Calculated properties

Formula	Space group	Method	Result
Zr6PdZn5	No. 71	r2SCAN	C44 57.4 GPa; C55 20.6 GPa; C66 57.2 GPa
SnGeAsP	No. 156	r2SCAN+rVV10	C11 111 GPa; C12 33.0 GPa; C13 24.7 GPa; C33 54.9 GPa; C44 36.3 GPa; C14 13.9 GPa